In the lab, Ge (Fd-3m) shows a Vickers hardness of 8 GPa, a longitudinal speed of sound of 5.41 km/s, a transverse speed of sound of 3.2 km/s (cubic) and a Debye temperature of 360 K (diamond, mean value). LDA gives Ge-I a Vickers hardness (empirical estimate) of 7.649 GPa, a longitudinal speed of sound in a polycrystal of 5.048 km/s, a transverse speed of sound in a polycrystal of 3.058 km/s and an elastic Debye temperature of 357.7 K.
In experiments on GaSb (F-43m), the hardness is 450 kgf/mm² (zincblende), the longitudinal speed of sound is 4.3 km/s, the transverse speed of sound is 2.52 km/s and the Debye temperature is 266 K (zincblende, 300 K). rev-vdW-DF2 gives zinc-blende GaSb a Vickers hardness (empirical estimate) of 4.190 GPa, a longitudinal speed of sound in a polycrystal of 3.891 km/s, a transverse speed of sound in a polycrystal of 2.294 km/s and an elastic Debye temperature of 243.2 K.
In experiments on Sn (Fd-3m), the Debye temperature is 210 K (gray). In experiments on Sn (phase not stated), the microindentation hardness is 7.1 kgf/mm² (projected-area hardness from both Knoop diagonals, 0.98 N load, high-purity metal, Knoop indenter) and the longitudinal speed of sound is 3.32 km/s (plate (bulk) velocity). In experiments on Sn (β-Sn (white), I41/amd), the transverse speed of sound is 1650 m/s, or 1.65 km/s (293 K). SevenNet-0 (machine-learned potential) predicts that alpha-Sn has a Vickers hardness (empirical estimate) of 1.795 GPa, a longitudinal speed of sound in a polycrystal of 3.125 km/s, a transverse speed of sound in a polycrystal of 1.487 km/s and an elastic Debye temperature of 149.9 K.
In experiments on InSb (F-43m), the Knoop hardness is 223 kgf/mm², or 2.19 GPa (zincblende, 300 K), the longitudinal speed of sound is 3.59 km/s (293 K), the transverse speed of sound is 1.91 km/s (293 K) and the Debye temperature is 200 K (calorimetric, limit at 0 K). PBEsol predicts that zinc-blende InSb (F4̄3m) has a Vickers hardness (empirical estimate) of 3.156 GPa, a longitudinal speed of sound in a polycrystal of 3.543 km/s, a transverse speed of sound in a polycrystal of 1.909 km/s and an elastic Debye temperature of 195.4 K.
Experiment gives GaP (F-43m) a Knoop hardness of 950 kgf/mm² (25 g load, orientation-dependent), a longitudinal speed of sound of 6.32 km/s (298 K), a transverse speed of sound of 3.75 km/s and a Debye temperature of 445 K (zincblende). PBE gives zinc-blende GaP a Vickers hardness (empirical estimate) of 7.410 GPa, a longitudinal speed of sound in a polycrystal of 6.065 km/s, a transverse speed of sound in a polycrystal of 3.536 km/s and an elastic Debye temperature of 421.3 K.
Measurements on AlP (F-43m) find a Vickers hardness of 9.4 GPa (zincblende) and a Debye temperature of 687 K (300 K). MACE-MPA-0 (machine-learned potential) gives zinc-blende AlP a Vickers hardness (empirical estimate) of 6.701 GPa, a longitudinal speed of sound in a polycrystal of 8.163 km/s, a transverse speed of sound in a polycrystal of 4.367 km/s and an elastic Debye temperature of 529.0 K.